Calculated properties

Formula & Case & Functional & Remark & Result \\
\hline
Cu (111), bare & reaction AlHMe2 → AlHMe* + Me* (AlHMe2 = hydridodimethylaluminium) at a full inhibitor layer of aniline (bound by aniline → C6H6N* + ½ H2; 5.4 per nm²), surface cell area 1.48 nm² & optB88-vdW//r2SCAN+rVV10 & not checked against measurements; includes a rearrangement of the surface; other bonds change too; the inhibitors move aside, over an unknown barrier & energy change of reaction from isolated reactants to adsorbed products -0.43 eV \\
native oxide of molybdenum, modeled as amorphous MoO$_{3}$ with 4.1 OH per nm² & reaction [C2H5O]* + MoO2Cl2 → Cl* + [C2H5O]MoO2Cl at a full inhibitor layer of ethanol (bound by EtOH + OH* → C2H5O* + H2O; 3.4 per nm²), surface cell area 1.46 nm² & ωB97M-V//r2SCAN+rVV10 & not checked against measurements; a structure isn't fully relaxed; from a constrained structure, not a true saddle; one patch of a glass that a learned potential made & TS energy relative to separated reactants -0.38 eV; E$_{a}$ from the adsorbed state 0.36 eV \\
clean TiN(100) & reaction LaCp3 → La(C5H5)2* + C5H5* (LaCp3 = tris(cyclopentadienyl)lanthanum), 1.16 nm² slab cell, gas phase at 10 Pa & transition-state theory on r2SCAN+rVV10 & this method missed its lab check on sticking probabilities; crowded by its periodic images; the path was followed in a higher electronic state; the product can fall back, so it assumes a further step that takes 1 s; with estimated vibrations & common logarithm of the net per-site reaction rate in s⁻¹ at 150 °C, competition from other reactions ignored -1.5; common logarithm of the net per-site reaction rate in s⁻¹ at 250 °C, competition from other reactions ignored -3.7; common logarithm of the net per-site reaction rate in s⁻¹ at 350 °C, competition from other reactions ignored -5.3; common logarithm of the net per-site reaction rate in s⁻¹ at 450 °C, competition from other reactions ignored -6.5 \\
a-HfO$_{2}$ with an OH site density of 6.7 sites/nm² & reaction O-[C4H12NSi]* + MoCl5 → O-MoCl4* + [C4H12NSi]Cl at a full inhibitor layer of bis(dimethylamino)dimethylsilane (bound by SiMe2(NMe2)2 + H* → SiC4H12N* + C2H7N; 1.7 per nm²), less one molecule per cell,, 1.19 nm² slab cell, gas phase at 10 Pa & transition-state theory on HSE06-D3(BJ)//r2SCAN+rVV10 & not checked against measurements; its electronic state is in doubt; one patch of a glass that a learned potential made; with estimated vibrations & common logarithm of the net per-site reaction rate in s⁻¹ at 250 °C, competition from other reactions ignored 0.1; common logarithm of the net per-site reaction rate in s⁻¹ at 400 °C, competition from other reactions ignored -0.4; common logarithm of the net per-site reaction rate in s⁻¹ at 550 °C, competition from other reactions ignored -0.7 \\